First-principles data

crystal	space group	system	functional	work function [eV]
SrAu$_2$Al$_2$	P4/nmm	(112) surface plane	r2SCAN	3.6
DyTcFe	Imma	(101) surface	r2SCAN	3.0
HfZrSb	Pnma	(101) surface	r2SCAN	3.8
ScCuSi	Pnma	(210) surface	r2SCAN	4.1
Ti2MoAu	P4/mmm	(110) surface	r2SCAN	4.3
Ir2InB2	I4/mmm	(103) surface	r2SCAN	4.9
NaCl-type protactinium mononitride	-	(100) surface plane	r2SCAN+rVV10	2.7
Ti$_4$MoTe$_4$	I4/m	(110) surface plane	r2SCAN+rVV10	3.8